DFT results

formula & system & method & result \\
\hline
bare Ru(0001) & reaction Hf(NMe2)4 → C8H23HfN4* + H* (by C-H scission; Hf(NMe2)4 = tetrakis(dimethylamido)hafnium) at a full inhibitor layer of ethanethiol (bound by EtSH → C2H5S* + ½ H2; 6.3 per nm²), 1.57 nm² cell & r2SCAN+rVV10 & reacting C-H distance at the transition state 1.75 Å; reacting H-Ru distance at the transition state 1.84 Å; reacting C-Ru distance at the transition state 3.56 Å \\
W (110), bare & reaction HfCp(NMe2)3 → C11H22HfN3* + H* (by C-H scission; HfCp(NMe2)3 = (cyclopentadienyl)tris(dimethylamido)hafnium) at a full inhibitor layer of 1,2,4-triazole (bound by triazole → C2H3N3*; 2.7 per nm²), less one molecule per cell,, lateral cell area: 1.48 nm² & r2SCAN+rVV10 & reacting C-H distance at the transition state 1.58 Å; reacting H-W distance at the transition state 1.81 Å; reacting C-W distance at the transition state 2.30 Å \\